Calculated properties

Task: estimate the r2SCAN+rVV10 result for a P atom occupying an O lattice site in ZnCr₂O₄ (I4₁/amd) (1/16 substitution).
Answer: cell spin magnetic moment 1 μB and max. atomic spin moment ms 2.447 μB

Q: What does DFT-LDA give for a F atom occupying an O lattice site (site 2 of 6) in CuZnO₂ (P3m1) (1/18 substitution)?
A: The density of states N(E) averaged over approximately EF ± 0.4 eV is 0.614 states/eV per atom.

Task: estimate the GGA-PBEsol result for a TiNiAl₄(010) slab (Amm2) (film 7.8 angstroms in thickness).
Answer: surface energy σ 1.65 J m⁻²

Task: estimate the GGA-PBEsol result for a neutral Y vacancy in Y3TlP4 (Pm-3m) (32-atom cell) (remark: doubtful: a label or description may not fit the structure that was computed).
Answer: mean outward NN displacement Δr around the defect -0.612 Å

Q: What does optB86b-vdW give for a sheet of YBi₂SbS₆ (Cm) (1 layer thick) (remark: doubtful)?
A: The conduction band minimum below the vacuum level is 4.93 eV.

Task: estimate the HSE result for Sb substituting for S in PbS (P63mc) (1 in 18) (remark: doubtful: the step to a band edge, which was taken from another method's bands, may not hold here).
Answer: calculated electronic gap between occupied and empty levels 0.000 eV

Task: estimate the GGA-PBE result for Al₅Sb₂P₂As (C2).
Answer: cell volume per atom 24.7 Å3/atom

Q: What does PW91 give for a Nb₂RhGa(110) slab (Pmmm) (film 4.6 angstroms in thickness)?
A: The density of states N(E) averaged over approximately EF ± 0.2 eV is 1.139 states/eV per atom.